Simulation summary

interstitial H near the interface of Al2O3 on cation-terminated In0.5Ga0.5As(001), 7.3 Å into the In0.5Ga0.5As from interface 1, the upper cation-terminated (001) face of In0.5Ga0.5As against Al2O3, bonded to 1 As at charge +1, bonded to 1 Ga at charge -1; r²SCAN (remark: one site in one model; one charge is only metastable; the same calculation in HSE06 missed its lab check); energy of the +1/0 transition level relative to the valence-band edge of In0.5Ga0.5As: 0.79 eV; energy of the +1/-1 transition level relative to the valence-band edge of In0.5Ga0.5As: 0.53 eV; energy of the 0/-1 transition level relative to the valence-band edge of In0.5Ga0.5As: 0.27 eV
interstitial H near the interface of pseudomorphic In0.5Ga0.5As on InP(001), 3.1 Å into the In0.5Ga0.5As from interface 1, bonded to 1 As at charge +1, bonded to 1 Ga at charge -1; HISS (remark: one site in one model; a metastable level in HSE06; the same calculation in HSE06 missed its lab check); energy of the 0/-1 transition level relative to the valence-band edge of In0.5Ga0.5As: 0.62 eV